Calculated properties

We ran rev-vdW-DF2 on Cu(hfac)(vtms) adsorbed on Al/Cu-terminated θ-CuAl2(101) (hfac: hexafluoroacetylacetonate, vtms: vinyltrimethylsilane, SiC5H12) (remark: some starts fell apart, so it may be short-lived) and found that its adsorption zero-point energy difference, adsorbed minus free state is -0.07 eV, its net QTAIM charge on the adsorbate is -1.57 e, its change in work function due to adsorption of one adsorbate per 1.88 nm² is -0.20 eV and its largest harmonic frequency of the adsorbed species is 3125 cm^-1.